{"formula": "Ag3Cu3Bi2", "sg": "Pmm2, No. 25", "xc": "PET-OMat-S (machine-learned potential)", "remark": "without LO-TO splitting", "highest optical phonon frequency at Γ [1/cm]": 175}
{"formula": "Ru4Ge3Pb", "sg": "R3, No. 146", "xc": "DFT (PBE)", "enthalpy of formation [eV atom⁻¹]": -0.01}
{"formula": "TiAuLi2", "sg": "P4/mmm, No. 123", "xc": "DFT (PBEsol)", "calculated band gap Eg [eV]": 0.00}
{"formula": "15R-SiC", "sg": "R3m, No. 160", "xc": "PBE0", "calculated band gap Eg [eV]": 3.61, "experimental value": "band gap 3.0 eV (15R, indirect)"}
{"formula": "ordered Mg0.6Zn0.4O", "sg": "R-3m, No. 166", "xc": "DFT (PBEsol)", "V/N [Å³ per atom]": 9.5}
{"formula": "Al5B2N7", "sg": "R3m, No. 160", "xc": "r2SCAN meta-GGA", "harmonic average of the effective mass of holes over crystal directions [mₑ]": 0.780}
{"formula": "Ti5Se4", "sg": "I4/m", "case": "-0.75% biaxial strain in the (001) plane", "xc": "r2SCAN meta-GGA", "electronic density of states near the Fermi level (within about 0.2 eV) [states/eV per atom]": 0.682, "strain energy [meV/atom]": 1.163, "mean biaxial stress (tension positive) [GPa]": -1.479}
{"formula": "CuSbTe2", "sg": "P3m1", "xc": "DFT (PBEsol)", "V/N [Å³ per atom]": 30.4}